First-principles data

harmonic transition-state theory on rev-vdW-DF2 run on dissociation of adsorbed CCHC to adsorbed CHC and C on the Ir(211) surface with atomic oxygen preadsorbed at a coverage of 5.5 nm⁻², A = 1.09 nm² (remark: this method missed its lab check on clean surfaces' barriers) finished: log10 of the forward rate constant in s⁻¹ at 200 °C = -2.0, log10 of the forward rate constant in s⁻¹ at 300 °C = 0.6, log10 of the forward rate constant in s⁻¹ at 400 °C = 2.5, log10(k_rev/s⁻¹) at 300 °C, per site at unit coverages = -4.0
harmonic transition-state theory on rev-vdW-DF2 run on reaction of adsorbed Rh(CH2CHCH2)(CO)2 with adsorbed H to give adsorbed Rh(CO)2 and adsorbed CH3CHCH2 on Rh(211) pre-covered with 11.2 H atoms per nm², A = 1.07 nm² (remark: this method missed its lab check on clean surfaces' barriers; the layer rearranges into a higher form than its reference, and a lower one may exist; the barrier may be too low, as DFT didn't follow the whole path; DFT didn't follow the whole path; may be too fast, as any rise to the separated fragments isn't counted) finished: lg(kf/s⁻¹) at 200 °C, site-normalised, unit coverages = 4.2, lg(kf/s⁻¹) at 300 °C, site-normalised, unit coverages = 5.9, lg(kf/s⁻¹) at 400 °C, site-normalised, unit coverages = 7.0
harmonic transition-state theory on RPBE//rev-vdW-DF2 run on dissociation of adsorbed CCO into adsorbed C2 and O on O-precovered Mo(321) (18.9 O atoms per nm²), A = 1.11 nm² (remark: the surface itself rearranges; the layer rearranges into a lower form than its reference; an adsorbed state may be short-lived; the layer has a lower arrangement that the search missed; the barrier may be too high, as the path starts above the reactants' lowest state; counts from the reactant's rearranged layer; the top may be too high, as its layer is in a higher form than the reactant's; may include a further rebuilding of the surface) finished: log10 of the forward rate constant in s⁻¹ at 200 °C = -32.5, log10 of the forward rate constant in s⁻¹ at 300 °C = -24.8, log10 of the forward rate constant in s⁻¹ at 400 °C = -19.4
harmonic transition-state theory on r²SCAN+rVV10//rev-vdW-DF2 run on surface reaction Si2Cl6(ads) → 2 SiCl3(ads) on Ni/Si-terminated NiSi(111) with 2.6 PF3 per nm² coadsorbed, A = 1.16 nm² (remark: the same calculation in rev-vdW-DF2 missed its lab check on clean surfaces' barriers; only an estimate, as no saddle converged; may be too fast, as any rise to the separated fragments isn't counted; further bonds break past the saddle) finished: log10 of the forward rate constant in s⁻¹ at 200 °C = -2.5, log10 of the forward rate constant in s⁻¹ at 300 °C = -0.1, log10 of the forward rate constant in s⁻¹ at 400 °C = 1.7, log10 of the unblocked reaction probability per gas-surface encounter at 300 °C (no blocking by the layer) = -12.8
harmonic transition-state theory on optB88-vdW//rev-vdW-DF2 run on the reaction Al(N(CH3)2)I2* → AlI2* + N(CH3)2* on Al-terminated D023-ZrAl3(110) (remark: the same calculation in rev-vdW-DF2 missed its lab check on barriers) finished: log10 of the forward rate constant in s⁻¹ at 200 °C = 6.9, log10 of the forward rate constant in s⁻¹ at 300 °C = 8.0, log10 of the forward rate constant in s⁻¹ at 400 °C = 8.8, log10(k_rev/s⁻¹) at 300 °C, per site at unit coverages = 6.4, log10 of the reaction probability per gas-surface collision at 300 °C = 0.0
harmonic transition-state theory on RPBE//rev-vdW-DF2 run on Ru(acac)2(CO)2* → Ru(CH3C(O)CHC(CH2)O)(acac)(CO)2* + H* step on ruthenium (0001) bearing 15.7 adsorbed Zn atoms per nm², 1.59 nm² cell, acac: acetylacetonate (remark: may be too fast, as any rise to the separated fragments isn't counted; the reactant is unbound in this method, so this means little) finished: log10 of the forward rate constant in s⁻¹ at 200 °C = -16.6, log10 of the forward rate constant in s⁻¹ at 300 °C = -11.6, log10 of the forward rate constant in s⁻¹ at 400 °C = -8.1
harmonic transition-state theory on r²SCAN+rVV10//rev-vdW-DF2 run on splitting of Al(CH3)3* into Al(CH3)2* + CH3* on the mixed aluminum/ruthenium-terminated RuAl(110) surface (remark: the same calculation in rev-vdW-DF2 missed its lab check on barriers; the slab's lower magnetic state isn't used; further bonds break past the saddle) finished: log10 of the forward rate constant in s⁻¹ at 200 °C = 11.2, log10 of the forward rate constant in s⁻¹ at 300 °C = 11.4, log10 of the forward rate constant in s⁻¹ at 400 °C = 11.5, log10(k_rev/s⁻¹) at 300 °C, per site at unit coverages = 7.1, log10 of the reaction probability per gas-surface collision at 300 °C = 0.0
harmonic transition-state theory on r²SCAN+rVV10//rev-vdW-DF2 run on SiH2Cl2* → SiH2Cl* + Cl* step on Si-terminated NiSi2(111) at a CH2CHCH2 precoverage of 5.2 nm⁻², A = 1.15 nm² (remark: the same calculation in rev-vdW-DF2 missed its lab check on clean surfaces' barriers; the surface itself rearranges; the layer has a lower arrangement that the search missed; the layer rearranges into a higher form than its reference, and a lower one may exist; the search may have missed a lower arrangement of the layer; the barrier may be too low, as DFT didn't follow the whole path) finished: log10 of the forward rate constant in s⁻¹ at 200 °C = -3.4, log10 of the forward rate constant in s⁻¹ at 300 °C = -0.5, log10 of the forward rate constant in s⁻¹ at 400 °C = 1.5, log10(k_rev/s⁻¹) at 300 °C, per site at unit coverages = -5.3
harmonic transition-state theory on rev-vdW-DF2 run on the reaction Mo((CH3)3CNH2)((CH3)3CN)(NH)* → Mo((CH3)3CN)(NH)* + (CH3)3CNH2* on Mo/N-terminated β-Mo2N(001) (remark: this method missed its lab check on barriers) finished: log10 of the forward rate constant in s⁻¹ at 200 °C = 9.0, log10 of the forward rate constant in s⁻¹ at 300 °C = 10.0, log10 of the forward rate constant in s⁻¹ at 400 °C = 10.7
harmonic transition-state theory on rev-vdW-DF2 run on *Hf(NH)Cl3 → *Hf(NH)Cl2 + *Cl on the Hf/N-terminated HfN(100) facet (remark: this method missed its lab check on barriers) finished: log10 of the forward rate constant in s⁻¹ at 200 °C = 3.6, log10 of the forward rate constant in s⁻¹ at 300 °C = 5.2, log10 of the forward rate constant in s⁻¹ at 400 °C = 6.4, log10(k_rev/s⁻¹) at 300 °C, per site at unit coverages = 11.2
harmonic transition-state theory on rev-vdW-DF2 run on reaction Cu(acac)2* → Cu(acac)* + acac* on Al-terminated θ-CuAl2(001) precovered with 3.8 CH3 per nm², 1.83 nm² cell, acac: acetylacetonate (remark: this method missed its lab check on clean surfaces' barriers; the surface itself rearranges; an adsorbed state may be short-lived; it may split as it lands; the search may have missed a lower arrangement of the layer; may be too fast, as any rise to the separated fragments isn't counted) finished: log10 of the forward rate constant in s⁻¹ at 200 °C = 8.7, log10 of the forward rate constant in s⁻¹ at 300 °C = 9.4
harmonic transition-state theory on optB88-vdW//rev-vdW-DF2 run on reaction Al(CH3)2Cl* → Al(CH3)Cl* + CH3* on Al/Ni-terminated NiAl(110) precovered with 3.0 (EtCp) per nm², A = 1.64 nm² (remark: the same calculation in rev-vdW-DF2 missed its lab check on clean surfaces' barriers; it may split as it lands; may be too fast, as any rise to the separated fragments isn't counted) finished: log10 of the forward rate constant in s⁻¹ at 200 °C = -5.0, log10 of the forward rate constant in s⁻¹ at 300 °C = -2.1, log10 of the forward rate constant in s⁻¹ at 400 °C = 0.0